AgCS3 (No. 167) / PBEsol / average volume per atom 18 Å³/atom
In3NAsSb (No. 8), Cm ordering, 33% unlike pairs / r2SCAN / average volume per atom 26 Å³/atom
W2Mo2CrN5 (No. 156), +1.5% strain applied along the [0001] axis / r2SCAN / average volume per atom 10 Å³/atom
Rh3PtAl4 (No. 166) / PBEsol / average volume per atom 14 Å³/atom
W4SeTe7 (Pm) / rev-vdW-DF2 / average volume per atom 25 Å³/atom
V2NiAl2B2 (No. 65), (001) in-plane biaxial strain of -3% / MACE-MPA-0 (machine-learned potential) / average volume per atom 10 Å³/atom
C6H6ClNO (No. 4) / rVV10 / average volume per atom 10 Å³/atom
NbV4Co (No. 216) / r2SCAN / average volume per atom 14 Å³/atom